Calculations on the barium indium oxide Ba₅In₂O₂ in C2/m with HSE yield a calculated band gap with spin-orbit coupling of 0.00 eV.

With r²SCAN, we obtain for Ba3In4 in Immm a plasma frequency of 0.74 eV, a rms Fermi velocity of 2.60 ×10⁵ m/s, a resistivity times mean free path of 257 ×10⁻¹⁶ Ω m², a lowest plasma frequency of 0.47 eV, a highest plasma frequency of 0.96 eV and a resistivity times mean free path along best axis of 173 ×10⁻¹⁶ Ω m².

With r²SCAN+rVV10, we obtain for PaBr₃Cl in Cmcm an energy of formation of -1.77 eV/atom.

With r²SCAN+rVV10, we obtain for K₄OI₂ in I4/mmm a mean Bader basin volume (K) of 22.2 Å³, a mean Bader basin volume (O) of 20.8 Å³ and a mean Bader basin volume (I) of 61.7 Å³.

Calculations on the Zr-Zn-Al compound Zr₁₂ZnAl₃ in P4/mmm with r²SCAN yield a field gradient Vzz (Zn) of 0.48 ×10²¹ V/m², a field gradient's asymmetry (Zn) of 0.00, a quadrupole coupling size (Zn) of 1.42 MHz and a highest NQR line (Zn) of 0.426 MHz.

With r²SCAN, we obtain for the strontium nickel gold phosphide SrNiAuP in P4/nmm a colour CIELAB (L*) of 74, a colour CIELAB (a*) of 2, a colour CIELAB (b*) of 9 and a colour CIELAB (C*) of 9.

With r²SCAN+SOC, we obtain for Li2Si2O5 in Ccc2 a valence spin splitting of 4 meV and a conduction spin splitting of 0.00 meV.

With r²SCAN, we obtain for the sodium protactinium uranium sulfide Na₃PaU₂S₆ in C2/m a volume of 23.1 Å³/atom.

Calculations on the magnesium palladium oxide Mg₂Pd₃O₈ in C2/m with r²SCAN yield a field gradient Vzz (Mg) of 0.78 ×10²¹ V/m², a field gradient's asymmetry (Mg) of 0.19, a quadrupole coupling size (Mg) of 3.77 MHz and a highest NQR line (Mg) of 1.12 MHz.

Calculations on Y3Cu2Al9 in Immm with r²SCAN yield an elastic constant (C44) of 62.6 GPa, an elastic constant (C55) of 79.3 GPa and an elastic constant (C66) of 68.4 GPa.

With r²SCAN, we obtain for Sc5Rh6Cu in Immm a permittivity at 633 nm (ε1) of -3.7 and a permittivity at 633 nm (ε2) of 14.

Calculations on Ag5IO6 in R-3c with r²SCAN yield a distance to the next valence band of 0.00 eV.

Calculations on ZrNi6Al6 in Immm with r²SCAN yield a resistivity times mean free path along worst axis of 28.0 ×10⁻¹⁶ Ω m² and a spin polarisation of current of -4 %.

With r²SCAN, we obtain for AuSbSe in Pm a calculated band gap with spin-orbit coupling of 0.00 eV.

Calculations on the Hf-Fe-Pt compound HfFePt₂ in I4/mmm with r²SCAN yield a states at the Fermi level of 0.44 per eV per atom.

Calculations on Bi₃B₆O₁₄ in P1 with r²SCAN yield a nearest neighbours (B–O) of 1.34 Å and a nearest neighbours (Bi–O) of 2.16 Å.

With r²SCAN, we obtain for the strontium palladium indium antimonide Sr₂Pd₆InSb in C2/m an interband ε2 (0.5 eV) of 43, an interband ε2 (0.75 eV) of 36, an interband ε2 (1 eV) of 29, an interband ε2 (1.25 eV) of 19, an interband ε2 (1.5 eV) of 20 and an interband ε2 (2 eV) of 18.

Calculations on YFe₂Si₂B in P4/mmm with r²SCAN yield a net moment of 0.56 μB/atom.

With r²SCAN, we obtain for the scandium magnesium germanide ScMgGe in Pnma a net moment of 0.15 μB/atom.

With r²SCAN, we obtain for the Ca-Zn-Al compound Ca₃Zn₃Al in Cmcm a reflectance (450 nm) of 59 %, a reflectance (550 nm) of 67 %, a reflectance (633 nm) of 70 % and a reflectance (650 nm) of 69 %.

With r²SCAN, we obtain for CuSbS in Pmn2₁ a field gradient Vzz (Cu) of 1.24 ×10²¹ V/m², a field gradient's asymmetry (Cu) of 0.20, a quadrupole coupling size (Cu) of 6.58 MHz, a highest NQR line (Cu) of 3.31 MHz, a field gradient Vzz (Sb) of 19.3 ×10²¹ V/m² and a field gradient's asymmetry (Sb) of 0.40.

Calculations on the Ga-Bi compound Ga₄Bi in Imma with r²SCAN yield a mean Bader basin volume (Ga) of 18.9 Å³ and a mean Bader basin volume (Bi) of 30.1 Å³.

With r²SCAN, we obtain for Zn2(SO3)(SO4) in P-1 an elastic constant (C44) of 36.0 GPa, an elastic constant (C55) of 35.9 GPa, an elastic constant (C66) of 25.4 GPa, an elastic constant (C14) of 2.7 GPa, an elastic constant (C15) of 4.0 GPa and an elastic constant (C16) of -11.8 GPa.

With r²SCAN, we obtain for the magnesium palladium silicide Mg₈PdSi₂ in C2/m a reflectance (450 nm) of 68 %, a reflectance (550 nm) of 61 %, a reflectance (633 nm) of 60 % and a reflectance (650 nm) of 60 %.